Calculations on AuIO2Sr2 (R-3m) with PBEsol yield a Hill-averaged shear modulus G_H of 17.72 GPa, a modulus of elasticity (Hill average) of 47.46 GPa, an elastic constant C11 of 80.32 GPa, an elastic constant C12 of 41.63 GPa and an elastic constant C13 of 29.63 GPa.

With PET-OMAD-S (machine-learned potential), we obtain for Mo5W3 (Imm2) a Hill-averaged shear modulus G_H of 103.4 GPa, a modulus of elasticity (Hill average) of 275.6 GPa, a Poisson's ratio from the Hill-averaged bulk and shear moduli of 0.332, a polycrystalline longitudinal sound velocity of 5.455 km s⁻¹, a polycrystalline shear wave velocity of 2.734 km s⁻¹ and a Debye temperature from elastic wave velocities of 366.4 K.

Calculations on TbYIn2Al4 (P4/mmm) with MACE-MPA-0 (machine-learned potential) yield a Hill-averaged shear modulus G_H of 43.48 GPa, a modulus of elasticity (Hill average) of 106.4 GPa, an elastic constant C11 of 109.3 GPa, an elastic constant C12 of 41.06 GPa, an elastic constant C13 of 41.96 GPa and an elastic constant C33 of 109.9 GPa.

With PET-MAD-S 1.6 (machine-learned potential), we obtain for CdCu2S3SiTe (Cm) a Hill-averaged shear modulus G_H of 25.02 GPa, a modulus of elasticity (Hill average) of 66.82 GPa, a Poisson's ratio from the Hill-averaged bulk and shear moduli of 0.336, a polycrystalline longitudinal sound velocity of 4.569 km s⁻¹, a polycrystalline shear wave velocity of 2.273 km s⁻¹ and a Debye temperature from elastic wave velocities of 275.0 K.

With SevenNet-l3i5 (machine-learned potential), we obtain for MgCuZn4O6 (P3) a Hill-averaged shear modulus G_H of 28.52 GPa, a modulus of elasticity (Hill average) of 79.18 GPa, an elastic constant C11 of 162.8 GPa, an elastic constant C12 of 109.8 GPa, an elastic constant C13 of 91.58 GPa and an elastic constant C33 of 153.7 GPa.

Calculations on Al2LaO6Sc (P-3m1) with MACE-MPA-0 (machine-learned potential) yield a Hill-averaged shear modulus G_H of 63.40 GPa, a modulus of elasticity (Hill average) of 167.2 GPa, an elastic constant C11 of 192.2 GPa, an elastic constant C12 of 114.1 GPa, an elastic constant C13 of 134.7 GPa and an elastic constant C33 of 258.8 GPa.

Calculations on As3Ba2Pd2Pt2 (I-4m2) (lattice fixed to that of Ba2Pt2Pd2P3) with PET-MAD-S 1.6 (machine-learned potential) yield a Hill-averaged shear modulus G_H of 41.97 GPa, a modulus of elasticity (Hill average) of 114.1 GPa, an elastic constant C11 of 184.6 GPa, an elastic constant C12 of 94.67 GPa, an elastic constant C13 of 111.9 GPa and an elastic constant C33 of 225.8 GPa.

With PET-MAD-S 1.6 (machine-learned potential), we obtain for CdMg2S4Sn (C2/m) a Hill-averaged shear modulus G_H of 40.51 GPa, a modulus of elasticity (Hill average) of 101.9 GPa, a Poisson's ratio from the Hill-averaged bulk and shear moduli of 0.257, a polycrystalline longitudinal sound velocity of 5.417 km s⁻¹, a polycrystalline shear wave velocity of 3.098 km s⁻¹ and a Debye temperature from elastic wave velocities of 377.1 K.

Calculations on CoMoTa (I4mm) with r2SCAN (remark: doubtful) yield a Hill-averaged shear modulus G_H of 73.50 GPa, a modulus of elasticity (Hill average) of 198.4 GPa and a Poisson's ratio from the Hill-averaged bulk and shear moduli of 0.350.

In the lab, CsCl (cubic, Pm-3m) shows a shear modulus of 10 GPa (293 K, polycrystal average from single-crystal data) and a Young's modulus of 25 GPa (293 K, polycrystal average from single-crystal data). Calculations on rock-salt CsCl (Fm-3m) with r2SCAN yield a Hill-averaged shear modulus G_H of 6.17 GPa, a modulus of elasticity (Hill average) of 16.24 GPa, an elastic constant C11 of 34.41 GPa, an elastic constant C12 of 4.83 GPa and an elastic constant C44 of 3.12 GPa.

With MACE-MPA-0 (machine-learned potential), we obtain for GaO5SrTa (C2/c) a Hill-averaged shear modulus G_H of 51.88 GPa, a modulus of elasticity (Hill average) of 133.9 GPa, a Poisson's ratio from the Hill-averaged bulk and shear moduli of 0.290, a polycrystalline longitudinal sound velocity of 5.353 km s⁻¹, a polycrystalline shear wave velocity of 2.911 km s⁻¹ and a Debye temperature from elastic wave velocities of 399.4 K.

Calculations on Au7Co (Fm-3m) with EAM (force field) (remark: not the ground state) yield a Hill-averaged shear modulus G_H of 34.83 GPa, a modulus of elasticity (Hill average) of 97.99 GPa, an elastic constant C11 of 200.6 GPa, an elastic constant C12 of 162.4 GPa, an elastic constant C44 of 52.10 GPa and a Poisson's ratio from the Hill-averaged bulk and shear moduli of 0.407.